DFT results

According to r²SCAN, of the electrons alone, at long wavelengths, tetragonal Mg4Te3Se (P-4m2) has a birefringence magnitude of 0.007 and an index of refraction of 2.198. According to r²SCAN, of the electrons alone, at long wavelengths, cubic perovskite AgNbO3 has a birefringence magnitude of 0.000 and an index of refraction of 2.598. According to r²SCANh, of the electrons alone, at long wavelengths, monoclinic Mg2ZrO4 (C2/m) has a birefringence magnitude of 0.187 and an index of refraction of 1.782. At the HSEsol, of the electrons alone, at long wavelengths level, cubic CdZn3Se4 (P-43m) shows a birefringence magnitude of 0.000 and an index of refraction of 2.490. At the r²SCANh, of the electrons alone, at long wavelengths level, chalcopyrite ZnSiP2 (I-42d) shows a birefringence magnitude of 0.010 and an index of refraction of 2.988. Experimentally, it has a size of the birefringence of 0.007 (at 2066 nm, 300 K) and a refractive index of 3.06 (at 900 nm, in the basal plane, 300 K). At the HSE06, on the structure from r²SCAN+U, of the electrons alone, at long wavelengths level, Sr2CoTeO6 (P21/c) shows a birefringence magnitude of 0.007 and an index of refraction of 1.945. At the r²SCANh, of the electrons alone, at long wavelengths level, rhombohedral MgZrO3 (R-3) shows a birefringence magnitude of 0.146 and an index of refraction of 1.929. At the HSE06, of the electrons alone, at long wavelengths level, BaLaAlO4 (P212121) shows a birefringence magnitude of 0.042 and an index of refraction of 1.915. According to r²SCAN, of the electrons alone, at long wavelengths, chalcopyrite AgGaS2 has a birefringence magnitude of 0.060 and an index of refraction of 2.498. In the lab, AgGaS2 (I-42d) shows a size of the birefringence of 0.053 (single crystal, negative uniaxial) and a refractive index of 2.4 (chalcopyrite). According to r²SCAN+U, of the electrons alone, at long wavelengths, brannerite-type ZnV2O6 (C2/m) has a birefringence magnitude of 0.266 and an index of refraction of 2.307. According to r²SCANh, of the electrons alone, at long wavelengths, orthorhombic Ba3ZnO4 (Pnma) has a birefringence magnitude of 0.011 and an index of refraction of 2.011. At the r²SCAN, of the electrons alone, at long wavelengths level, Hf3ZrO8 (P1) shows a birefringence magnitude of 0.087 and an index of refraction of 2.149. According to r²SCAN, of the electrons alone, at long wavelengths, monoclinic Mg3ZnO4 (Cm) has a birefringence magnitude of 0.023 and an index of refraction of 1.757. At the HSE06, on the structure from r²SCAN+U, of the electrons alone, at long wavelengths level, monoclinic Mg2MnNb2O8 (C2/c) shows a birefringence magnitude of 0.074 and an index of refraction of 2.022. According to HSE06, of the electrons alone, at long wavelengths, chalcopyrite CdSiP2 has a birefringence magnitude of 0.045 and an index of refraction of 2.998. Experimentally, it has a size of the birefringence of 0.051 (chalcopyrite, at 2066 nm, 300 K) and a refractive index of 3.379 (at 632.8 nm, along c, 300 K). According to r²SCAN, of the electrons alone, at long wavelengths, orthorhombic AlSiCN (Pmn21) has a birefringence magnitude of 0.108 and an index of refraction of 2.316.